At the vdW-DF level, TaMo (C2/m) shows a DOS near EF (about ±0.2 eV) of 0.654 states/eV per atom. According to r2SCAN meta-GGA, LaNiO3 (lanthanum nickel oxide) (R-3c) (+2.4% uniaxial strain along [1-100]) (remark: doubtful: the differences between the cells may be largely numerical noise or rounding) has a DOS near EF (about ±0.2 eV) of 0.294 states/eV per atom. At the r2SCAN+rVV10 level, Co7Ni2 (P-31m) shows a DOS near EF (about ±0.2 eV) of 0.886 states/eV per atom, a spin polarization P close to the Fermi level of -70.90 % and a largest atomic spin magnetic moment of 2.003 μ_B. According to r2SCAN meta-GGA, CoNiCuAl2 (P3m1) (at 6 GPa) has a DOS near EF (about ±0.2 eV) of 0.520 states/eV per atom. At the DFT (PBEsol) level, Ba2IrZnSe6 (barium iridium zinc selenide) (Fm-3m) shows a DOS near EF (about ±0.2 eV) of 1.413 states/eV per atom. At the DFT (PBEsol) level, intermetallic PdAu2Fe4 (Cmmm) shows a DOS near EF (about ±0.2 eV) of 0.868 states/eV per atom, a spin polarization P close to the Fermi level of -62.87 % and a largest atomic spin magnetic moment of 2.675 μ_B. At the DFT (PBEsol) level, intermetallic ZrTaFe7 (Cm) shows a DOS near EF (about ±0.2 eV) of 1.018 states/eV per atom, a spin polarization P close to the Fermi level of 3.77 % and a largest atomic spin magnetic moment of 2.039 μ_B. According to WC+SOC, B1 CdO (-4.5% uniaxial strain along [001]) has a DOS near EF (about ±0.2 eV) of 0.138 states/eV per atom. According to optB88-vdW, Ni3TiSiGe (P-6m2) has a DOS near EF (about ±0.2 eV) of 0.707 states/eV per atom. According to DFT (PBEsol), Ca2MgRhO6 (R-3) (on the lattice of Sr2MgRhO6) has a DOS near EF (about ±0.2 eV) of 0.425 states/eV per atom, a spin polarization P close to the Fermi level of 0.83 % and a largest atomic spin magnetic moment of 1.178 μ_B. At the HSE06 hybrid DFT level, AlTi4GeC2 (P-6m2) shows a DOS near EF (about ±0.2 eV) of 0.285 states/eV per atom, an arithmetic mean of the Voigt and Reuss shear moduli of 132.4 GPa, an aggregate Young's modulus Y (VRH) of 312.2 GPa, an elastic tensor component C11 of 345.7 GPa, an elastic tensor component C12 of 74.23 GPa and an elastic tensor component C13 of 74.01 GPa. According to DFT (PBEsol), LaFe2CoC (P4/mmm) has a DOS near EF (about ±0.2 eV) of 0.923 states/eV per atom, a spin polarization P close to the Fermi level of -53.22 %, an arithmetic mean of the Voigt and Reuss shear moduli of 71.71 GPa, an aggregate Young's modulus Y (VRH) of 190.4 GPa, an elastic tensor component C11 of 308.0 GPa and an elastic tensor component C12 of 134.7 GPa. According to SCAN, BaY2S2 (I4/mmm) has a DOS near EF (about ±0.2 eV) of 0.806 states/eV per atom. At the r2SCAN meta-GGA level, HfCo2P2 (hafnium cobalt phosphide) (I4/mmm) shows a DOS near EF (about ±0.2 eV) of 0.314 states/eV per atom, a spin polarization P close to the Fermi level of -16.90 % and a largest atomic spin magnetic moment of 0.695 μ_B. At the vdW-DF-cx level, BaLaMn2S5 (barium lanthanum manganese sulfide) (P4/mmm) shows a DOS near EF (about ±0.2 eV) of 0.364 states/eV per atom, a spin polarization P close to the Fermi level of -6.07 % and a largest atomic spin magnetic moment of 3.808 μ_B. At the r2SCAN meta-GGA level, CsCd4N2As (P4/mmm) (on the lattice of CsZn4N2As) shows a DOS near EF (about ±0.2 eV) of 0.121 states/eV per atom. At the rSCAN level, TiWNiAl5 (P2) shows a DOS near EF (about ±0.2 eV) of 0.566 states/eV per atom. According to r2SCAN meta-GGA, Sr2Pd4As3Sb (P-4m2) has a DOS near EF (about ±0.2 eV) of 0.492 states/eV per atom. According to r2SCAN meta-GGA, intermetallic Au2Pb5 (R-3m) (at 1.5 GPa) has a DOS near EF (about ±0.2 eV) of 0.503 states/eV per atom. At the r2SCAN+rVV10 level, NbMo2Se2Te4 (P3m1) shows a DOS near EF (about ±0.2 eV) of 0.492 states/eV per atom. According to HSE06 hybrid DFT, intermetallic PtCd2Ag2 (Cm) has a DOS near EF (about ±0.2 eV) of 0.276 states/eV per atom. At the MS1 level, intermetallic WPt2Co (Cmcm) shows a DOS near EF (about ±0.2 eV) of 0.791 states/eV per atom, a spin polarization P close to the Fermi level of 8.34 % and a largest atomic spin magnetic moment of 1.459 μ_B. At the AM05 level, intermetallic MgGa6Al (P4/mmm) shows a DOS near EF (about ±0.2 eV) of 0.372 states/eV per atom. According to BLYP, Ti2Sr2Sb2OF2 (I4/mmm) (+2% biaxial strain in the (001) plane, other dimensions held) has a DOS near EF (about ±0.2 eV) of 0.455 states/eV per atom.